DFT results

With r²SCAN, we obtain for Ti6Ge5 [Ibam] (r2SCAN structure, axes c < a < b) a product ρλ of resistivity and mean free path (constant mean free path, along a) of 25.3 ×10⁻¹⁶ Ω m², a product ρλ of resistivity and mean free path (constant mean free path, along b) of 42.5 ×10⁻¹⁶ Ω m², a product ρλ of resistivity and mean free path (constant mean free path, along c) of 14.0 ×10⁻¹⁶ Ω m² and a product ρλ of resistivity and mean free path (constant mean free path, from the conductivity's mean over directions) of 22.3 ×10⁻¹⁶ Ω m². Calculations on A15 Mo3Ge [Pm-3n] with HSE (remark: not checked against measurements) yield a product ρλ of resistivity and mean free path (constant mean free path) of 9.45 ×10⁻¹⁶ Ω m². Calculations on Y3Ru [Pnma] (crystal structure from r2SCAN, cell edges c, a, b in order of increasing length) with LAK yield a product ρλ of resistivity and mean free path (constant mean free path, along a) of 47.8 ×10⁻¹⁶ Ω m², a product ρλ of resistivity and mean free path (constant mean free path, along b) of 31.2 ×10⁻¹⁶ Ω m², a product ρλ of resistivity and mean free path (constant mean free path, along c) of 34.0 ×10⁻¹⁶ Ω m² and a product ρλ of resistivity and mean free path (constant mean free path, from the conductivity's mean over directions) of 36.4 ×10⁻¹⁶ Ω m². With r2SCAN+SOC, we obtain for Sc2Ir5SiB2 [P4/mbm] (r2SCAN-relaxed structure) a product ρλ of resistivity and mean free path (constant mean free path, along a) of 76.4 ×10⁻¹⁶ Ω m², a product ρλ of resistivity and mean free path (constant mean free path, along c) of 9.87 ×10⁻¹⁶ Ω m² and a product ρλ of resistivity and mean free path (constant mean free path, from the conductivity's mean over directions) of 23.5 ×10⁻¹⁶ Ω m². With r²SCAN, we obtain for CaPd5 [P6/mmm] (r2SCAN-relaxed structure) a product ρλ of resistivity and mean free path (constant mean free path, along a) of 12.2 ×10⁻¹⁶ Ω m², a product ρλ of resistivity and mean free path (constant mean free path, along c) of 6.70 ×10⁻¹⁶ Ω m² and a product ρλ of resistivity and mean free path (constant mean free path, from the conductivity's mean over directions) of 9.60 ×10⁻¹⁶ Ω m². With r²SCAN, we obtain for PdTe2 [P-3m1] (r2SCAN-relaxed structure) (remark: without dispersion, so weakly bound layers or chains may lie too far apart) a product ρλ of resistivity and mean free path (constant mean free path, along a) of 13.4 ×10⁻¹⁶ Ω m², a product ρλ of resistivity and mean free path (constant mean free path, along c) of 15.5 ×10⁻¹⁶ Ω m² and a product ρλ of resistivity and mean free path (constant mean free path, from the conductivity's mean over directions) of 14.0 ×10⁻¹⁶ Ω m². With r²SCAN, we obtain for Cu5Sn2Te7 [C2] (r²SCAN geometry, b < c < a setting) (remark: without dispersion, so weakly bound layers or chains may lie too far apart) a product ρλ of resistivity and mean free path (constant mean free path, from the conductivity's mean over directions) of 43.6 ×10⁻¹⁶ Ω m². With r²SCAN, we obtain for Rh2Al9 [P21/c] (r2SCAN structure, axes a < b < c) a product ρλ of resistivity and mean free path (constant mean free path, from the conductivity's mean over directions) of 25.7 ×10⁻¹⁶ Ω m².